DFT results

calcium ferrite-type NaTi₂O₄; WC; formation energy: -3.02 eV/atom
MgGeF6 in P-31c; r2SCAN meta-GGA; formation energy: -3.14 eV/atom
CoNi in #129; DFT (PBEsol); formation energy: 0.00 eV/atom
TaW3Cu2 in Cmmm; DFT-LDA; formation energy: 0.21 eV/atom
Cd₂Cu₂PAs in #187; rSCAN; formation energy: 0.03 eV/atom
NiPd₄In in #65; PET-OMat-S (machine-learned potential); formation energy: -0.24 eV/atom
CdSn2HgSe4 in P2/m; r2SCAN meta-GGA (remark: doubtful: it includes the strain energy of another functional's geometry); formation energy: -0.38 eV/atom
Co₂Pd₂GaSb in #187; r2SCAN meta-GGA (remark: doubtful: it includes the strain energy of another functional's geometry); formation energy: -0.08 eV/atom
ReSeTe in P63mc; rev-vdW-DF2 (remark: doubtful: it relaxed to a cell whose proportions differ from the given one's by over 8%); formation energy: 0.09 eV/atom
Ti₂Fe₂Ir₂AlGa in #115; r2SCAN meta-GGA; formation energy: -0.72 eV/atom
CoPtCuAl₃ in #65; PET-OMat-S (machine-learned potential); formation energy: -0.59 eV/atom
LaCoRhPt3 in Imma; DFT (PBEsol) (remark: not the ground state); formation energy: -0.52 eV/atom
Zr3Ta5Si8 in Pm; mBEEF (remark: doubtful: it includes the strain energy of another functional's geometry); formation energy: -0.51 eV/atom
Li₂HfBr₆ in #162; vdW-DF; formation energy: -1.86 eV/atom
BaPdSe₂O₆ in #15; SevenNet-l3i5 (machine-learned potential); formation energy: -1.30 eV/atom
In3Se in R-3m; SevenNet-0 (machine-learned potential); formation energy: -0.20 eV/atom
In₄Bi in #164; r2SCAN+D3(BJ) (remark: doubtful: it includes the strain energy of another functional's geometry); formation energy: 0.05 eV/atom
CrFe3 in Pm-3n; DFT (PBEsol) (remark: doubtful); formation energy: 0.04 eV/atom
In4P2AsSb in Pmm2; r2SCAN meta-GGA; formation energy: -0.31 eV/atom
H₂TaNbO₆ in #146; MACE-MPA-0 (machine-learned potential); formation energy: -2.09 eV/atom
Al₃SbAs₂ in #164, P-3m1 order with 17% unlike pairs; HSE06 hybrid DFT (remark: doubtful: it includes the strain energy of another functional's geometry); formation energy: -0.19 eV/atom
PbSiOSe₂ in #19; SevenNet-0 (machine-learned potential); formation energy: -1.15 eV/atom
Li₂AlGaSe₄ in #82; DFT (PBEsol); formation energy: -0.97 eV/atom
K2PdSe2 in Cmc21; revTPSS (remark: doubtful: it includes the strain energy of another functional's geometry); formation energy: -0.88 eV/atom